Computed values

Ti2TaRu4Si (space group P4/mmm) by r2SCAN -> bulk elastic modulus 256 GPa